{"compound": "CrRuAs2", "space_group": "Pmc21", "method": "SCAN", "electronic DOS in a window of about ±0.2 eV centered on the Fermi energy [states/eV per atom]": 0.462, "spin polarization ratio near the Fermi energy [%]": -44.10, "largest on-site spin moment [μ_B]": 2.762}
{"compound": "In4Se3S", "space_group": "P3m1", "method": "PBE+D3(BJ)", "unit cell dimension a [Å]": 3.987, "c [Å]": 16.42, "crystal density [g/cm³]": 5.351, "average nearest-neighbor distance ⟨d_NN⟩ [Å]": 2.624, "shortest S–neighbor distance in the first coordination shell [Å]": 2.558, "maximum first-shell S–neighbour separation r_max [Å]": 2.558}
{"compound": "lutetium scandium manganese oxide (LuScMn2O6)", "space_group": "P-3m1", "method": "MACE-MPA-0 (machine-learned potential)", "volume per atom [Å3/atom]": 12.2}
{"compound": "aluminum scandium indium nitride (Al2ScInN4)", "space_group": "P2/m", "system": "ε_[001] = +0.8%, uniaxial", "method": "PBEsol", "elastic strain energy [meV/atom]": 0.751, "uniaxial stress (+ tensile, − compressive) [GPa]": 3.120}
{"compound": "Al3Pt3BC", "space_group": "Amm2", "method": "PBE", "crystal density [g/cm³]": 9.575, "average nearest-neighbor distance ⟨d_NN⟩ [Å]": 2.162, "unit cell dimension a [Å]": 2.800, "b lattice parameter [Å]": 7.039, "c [Å]": 12.13, "Al-site bond length averaged over the 2 nearest neighbours [Å]": 2.244}
{"compound": "ordered AlP0.5Sb0.5", "space_group": "R3m", "system": "under +1.2% shear between [1-100] and [11-20]", "method": "PBE", "remark": "without LO-TO splitting", "maximum zone-center phonon frequency (no LO-TO splitting) [cm⁻¹]": 405}
{"compound": "TiVGe2Si2", "space_group": "F222", "method": "PET-MAD-S 1.6 (machine-learned potential)", "remark": "without LO-TO splitting", "maximum zone-center phonon frequency (no LO-TO splitting) [cm⁻¹]": 370}
{"compound": "tungsten rhenium selenide (WReSe4)", "system": "two-dimensional crystal, strained +1.2% along both in-plane axes", "method": "LDA", "E_vac − E_F [eV]": 5.04}
{"compound": "sodium chromium silver oxide (Na3Cr6Ag2O12)", "space_group": "P-1", "method": "PBE+U", "E_form [eV/atom]": -1.97}
{"compound": "NbS2Cl2", "space_group": "C2/m", "system": "ε_[100] = -2.4%, uniaxial", "method": "r²SCAN+D3(BJ)", "hole conductivity effective mass (directional harmonic mean) [m₀]": 2.354, "elastic strain energy [meV/atom]": 3.045, "uniaxial stress (+ tensile, − compressive) [GPa]": -1.790}
{"compound": "sodium tetrachloroindate (NaInCl4)", "space_group": "R-3m", "method": "PET-MAD-S 1.6 (machine-learned potential)", "volume per atom [Å3/atom]": 24.0}
{"compound": "lanthanum yttrium aluminum oxide (LaYAl2O6)", "space_group": "Fm-3m", "method": "PBEsol", "compression modulus [GPa]": 212}